DFT results

formula, space group, theory, formation energy per atom [eV per atom]
Na5LiTePo2, "Imm2, no. 44", DFT (r2SCAN), -1.01